reaction Rh(cod)(Cp)* → Rh(cyclo[CCHCHCHCH])(cod)* + H* on Rh(111) precovered with 7.6 CO per nm², 1.57 nm² cell, cod: 1,5-cyclooctadiene by rev-vdW-DF2 (remark: this method missed its lab check on clean surfaces' barriers; any barrier to entering the layer is left out) -> energy of the transition state relative to the gas-phase reactant -1.55 eV
bond-breaking step CH3CH2OH* → CH3CH2O* + H* on iodine-precovered molybdenum (110), 5.3 I nm⁻², supercell area of 1.12 nm² by RPBE//rev-vdW-DF2 (remark: the layer rearranges into a higher form than its reference, and a lower one may exist; any barrier to entering the layer is left out) -> energy of the transition state relative to the gas-phase reactant 0.71 eV
surface reaction Ru(acac)3(ads) → Ru(acac)2(ads) + acac(ads) on Ru(10-15) at an initial Al coverage of 5.9 nm⁻², 1.69 nm² cell, acac: acetylacetonate by RPBE//rev-vdW-DF2 (remark: a lower path, on which other bonds change too, may exist) -> energy of the transition state relative to the gas-phase reactant 2.04 eV
reaction Ir(CH2CHCHCH2)(Cp)* → Ir(CH2CHCCH2)(Cp)* + H* on Ir(111) precovered with 5.6 CO per nm², supercell area of 1.61 nm² by rev-vdW-DF2 (remark: this method missed its lab check on clean surfaces' barriers; the barrier may be too low, as DFT didn't follow the whole path; any barrier to entering the layer is left out; the saddle is mainly another motion than the bond's breaking) -> energy of the transition state relative to the gas-phase reactant -0.70 eV
reaction AlI3* → AlI2* + I* on Al/Sc-terminated Al3Sc(111) precovered with 2.5 (MeCp) per nm², supercell area of 2.03 nm² by RPBE//rev-vdW-DF2 (remark: the surface itself rearranges; may include a further rebuilding of the surface) -> energy of the transition state relative to the gas-phase reactant 0.48 eV
the reaction SiHCl3* → SiHCl2* + Cl* on Si-terminated tetragonal WSi2(112) precovered with 6.4 Br per nm², 1.24 nm² cell by r²SCAN+rVV10//rev-vdW-DF2 (remark: the same calculation in rev-vdW-DF2 missed its lab check on clean surfaces' barriers; the layer has a lower arrangement that the search missed; the barrier may be too high, as the path starts above the reactants' lowest state; the surface itself rearranges; the layer rearranges into a higher form than its reference, and a lower one may exist) -> energy of the transition state relative to the gas-phase reactant 1.82 eV, energy of the transition state less that on the clean surface, both relative to the gas 1.61 eV
MoO2Cl2* → MoOCl2* + O* on Mo-precovered, Si-terminated Mo3Si(110) (17.7 Mo/nm²), supercell area of 1.35 nm² by r²SCAN+rVV10//rev-vdW-DF2 (remark: the same calculation in rev-vdW-DF2 missed its lab check on clean surfaces' barriers; the barrier may be far too high, as the path may not begin at the reactant's lowest pose) -> energy of the transition state relative to the gas-phase reactant -7.59 eV
the reaction SiI3N(C(CH3)(NCH3))(CH3)* → SiI2N(C(CH3)(NCH3))(CH3)* + I* on Ni/Si-terminated NiSi(010) (axes b < a < c) by optB88-vdW//rev-vdW-DF2 (remark: the same calculation in rev-vdW-DF2 missed its lab check) -> energy of the transition state relative to the gas-phase reactant -1.80 eV